Simulation summary

[GGA-PBEsol] GaAl5P2As4 [P3m1], neutral Al-on-P antisite (next to 4 Al), 48-atom cell (remark: doubtful): calculated widest band gap in the vicinity of the Fermi level = 0.218 eV
[r2SCAN+rVV10] TiVO3 [R-3], substitutional chlorine impurity at the oxygen site, 1 in 24: calculated widest band gap in the vicinity of the Fermi level = 0.367 eV, calculated gap between the highest occupied and lowest unoccupied levels = 0.367 eV
[PBE0] GdTaO4 [P2/c], substitutional hafnium impurity at the tantalum site, 12.5% Hf: calculated widest band gap in the vicinity of the Fermi level = 4.662 eV, cell spin magnetic moment = 55 μB, highest spin magnetic moment among all atomic sites = 6.942 μB
[r²SCAN] TiSn4S5Se5 [P3m1]: calculated widest band gap in the vicinity of the Fermi level = 0.513 eV, calculated gap between the highest occupied and lowest unoccupied levels = 0.513 eV
[DD-RSH-CAM] GaAl3Sb4 [Cc]: calculated widest band gap in the vicinity of the Fermi level = 1.569 eV, calculated gap between the highest occupied and lowest unoccupied levels = 1.569 eV
[r²SCAN] rocksaline MgMoN2, substitutional platinum impurity at the molybdenum site, 1 in 8: calculated widest band gap in the vicinity of the Fermi level = 0.301 eV, calculated gap between the highest occupied and lowest unoccupied levels = 0.000 eV
[r2SCAN+D3(BJ)] In3GaAl2Sb6 [Pmm2]: calculated widest band gap in the vicinity of the Fermi level = 0.693 eV, calculated gap between the highest occupied and lowest unoccupied levels = 0.693 eV
[r²SCAN] In4Ga2PAs5 [Pmm2], neutral indium vacancy (site 1 of 4), 24-atom cell: calculated widest band gap in the vicinity of the Fermi level = 0.307 eV, calculated gap between the highest occupied and lowest unoccupied levels = 0.000 eV